Calculated properties

Formula  Space group  Case  Method  Result  lab value
triclinic CaZnFe(AsO4)2(O2)  No. 2  -  r2SCAN+U  rms displacement at 298 K (O, a) 0.097 Å; rms displacement at 298 K (O, b) 0.097 Å; rms displacement at 298 K (O, c) 0.100 Å  -
orthorhombic Zn3WN4  No. 31  -  r2SCAN  strongest infrared line 694 cm-1; strongest infrared line's intensity 1933 km/mol; total infrared intensity 7884 km/mol; highest polar longitudinal frequency 890 cm-1  -
tetragonal lead(II) zirconate (PbZrO3)  No. 99  -  r2SCAN  formation energy -2.70 eV per atom  -
trigonal SrPdWO6  No. 149  -  HSE06  electronic permittivity 4.73; refractive index 2.18; birefringence 0.581; reflectance below the gap 0.137; electronic polarisability 16.7 Å³ per formula unit  -
apatite-type Sr5(PO4)3F  -  -  HSE06  electronic permittivity 2.62; refractive index 1.62; birefringence 0.005; reflectance below the gap 0.056; electronic polarisability 25.0 Å³ per formula unit  refractive index = 1.63 (hexagonal, single crystal, average index)
orthorhombic CaY2O4  No. 63  temperature: 300 K  r2SCAN  lattice thermal conductivity within one 100 nm grain (a) 6.2 W/(m K); lattice thermal conductivity within one 100 nm grain (b) 3.4 W/(m K); lattice thermal conductivity within one 100 nm grain (c) 3.0 W/(m K)  -
monoclinic Cs2MnP2Se6  No. 14  -  r2SCAN+rVV10 and PBEsol+U  highest polar longitudinal frequency 491 cm-1  -
tetragonal CaSiAs2  No. 122  -  r2SCAN  strongest Raman line 143 cm-1; strongest Raman line percent of area 24; strongest Raman line efficiency 1100 ×10⁻⁹ per cm per sr; total Raman efficiency 4700 ×10⁻⁹ per cm per sr; mean electronic permittivity 9.46  -
orthorhombic Ag3PSe4  No. 31  n-type carriers  HSE06 with spin–orbit coupling  Seebeck coefficient at 900 K (doping 1e+18 per cm³) -442 μV/K; Seebeck coefficient at 900 K (doping 1e+19 per cm³) -252 μV/K; Seebeck coefficient at 900 K (doping 1e+20 per cm³) -122 μV/K  -
rhombohedral silicon(IV) oxide (SiO2)  No. 148  -  r2SCAN  highest polar longitudinal frequency 1236 cm-1  -
YWB4  Pbam  -  r2SCAN  specific heat at 300 K 0.314 J/(g K)  -
orthorhombic magnesium metagermanate (MgGeO3)  No. 61  -  HSE06  electronic permittivity 2.99; refractive index 1.73; birefringence 0.016; reflectance below the gap 0.071; electronic polarisability 5.37 Å³ per formula unit  MgGeO3 (phase not stated): refractive index = 1.741 (at 589 nm, least principal value)